{"formula": "reduced-density amorphous InGaZnO₄ (ρ = 5.24 g cm⁻³)", "case": "In atom (neighbours O at 2.11, 2.12, 2.14, 2.19, 2.24 and 2.36 Å; nearest metal Ga at 3.00 Å; 5.23 Å from the defect) at an O vacancy (charge +1; the missing O was bonded to 1 In and 2 Zn; nearest metals Zn at 1.7 Å, In at 2.2 Å, Zn at 2.3 Å, Zn at 3.7 Å and In at 4.0 Å)", "xc": "LAK on r2SCAN geometries", "remark": "a learned potential made the glass; this form is never the stable one in HSE06", "net s spin on the atom (in its PAW sphere) [electrons]": 0.004, "net p spin on the atom (in its PAW sphere) [electrons]": 0.003, "net d spin on the atom (in its PAW sphere) [electrons]": 0.002}